r²SCAN+D3(BJ)-ATM run on orthorhombic Sc2O2ClBr in #25, 2D sheet, number of layers: 1 finished: cleavage energy = 0.2 J/m²
HSE06+D3 run on H4NI in P4/nmm, sheet, 1 layer finished: cleavage energy = 0.2 J/m²